DFT results

When NbCuI₆ (P1̄) is calculated with hybrid DFT (HSE06), the calculated minimum vertical gap between the valence and conduction bands is 0.89 eV.